PBEsol on HSE06 bands + spin-orbit coupling run on GeSi2 (P-3m1) finished: hole mobility along the c axis at 300 K = 977.5 cm²/(V s)
PBEsol run on Nb7Au (P4/mmm) finished: near-Fermi-level density of states (DOS, window half-width ≈ 0.2 eV) = 0.870 states/eV per atom, G_Hill = 46.88 GPa, Young's modulus E in the Hill approximation = 129.9 GPa, elastic tensor component C11 = 259.3 GPa, elastic tensor component C12 = 150.5 GPa, elastic tensor component C13 = 151.9 GPa
BLYP run on Au2CdSiSe2Te2 (Fmm2) finished: ΔEf = -0.17 eV per atom
PBEsol run on KGaSnS4 (I-4), (001)-plane biaxial strain: -1.5% finished: average volume per atom = 27.5 Å^3/atom